Calculated properties

We ran optPBE-vdW on Zn2AsBr (I-42d) and found that its lowest zone-center optical phonon frequency (negative if imaginary) is 29.97 cm-1.
When GaAl2N2Sb (P21, No. 4) is calculated with HSE06, the computed minimum direct band gap is 1.772 eV.
When SrCaAl2Si2O8F2 (C2, No. 5) (-2.25% biaxial strain in the (010) plane, other dimensions held) is calculated with PET-OMAD-S (machine-learned potential), the strain energy is 10.80 meV/atom and the mean in-plane stress σ∥ (positive = tensile) is -7.285 GPa.
When NbMoSi4C6 (Pmm2, No. 25) is calculated with HSE12s, the computed energy band gap is 0.0 eV.
We ran PBEsol on TaTi2Si3C6 (P3m1, No. 156) and found that its B0 is 197 GPa.
We ran PET-OMAD-S (machine-learned potential) on D03 Cu3Al (+2% uniaxial strain along [001], other dimensions held) and found that its strain energy is 1.931 meV/atom and its σ (uniaxial, tension positive) is 2.522 GPa.
We ran r²SCAN on LaCoNiAs2 (I-4m2, No. 119) (-1% uniaxial strain along [001]) (remark: doubtful: it relaxed to a cell whose proportions differ from the given one's by over 8%) and found that its computed energy band gap is 0.0 eV.
We ran PBEsol on AgGa2Si5 (C2/m, No. 12) and found that its mean bond length between the Si site and its 12 nearest neighbours is 2.860 Å.
We ran r²SCAN on KTl2InF4 (Pm) and found that its density is 6.258 g/cc, its mean distance to the closest neighbouring atom is 2.378 Å, its lattice constant a is 5.654 Å, its lattice constant b is 4.966 Å, its cell length c is 6.062 Å and its conventional unit cell angle β is 95.33 degrees.
We ran PBEsol on Al3Ga2Sb2As3 (Cm, No. 8) (-0.5% biaxial strain in the (001) plane) and found that its strain energy is 0.452 meV/atom and its mean in-plane stress σ∥ (positive = tensile) is -0.581 GPa.
When ordered Sn0.4Ge0.2Si0.4 (R-3m, No. 166) (-1.6% biaxial strain in the (0001) plane) is calculated with r²SCAN, the volume per atom is 26 A^3/atom.
When Rh2ZnGa (P4/mmm, No. 123) is calculated with HSE06, the D(E) averaged from about 0.2 eV below to about 0.2 eV above EF is 0.221 states/eV per atom, the average vF is 8.986 10⁵ m/s, the polycrystalline shear modulus in the Voigt-Reuss-Hill approximation is 95.79 GPa, the VRH Young's modulus is 247.9 GPa, the elastic modulus C11 is 316.9 GPa and the elastic modulus C12 is 147.9 GPa.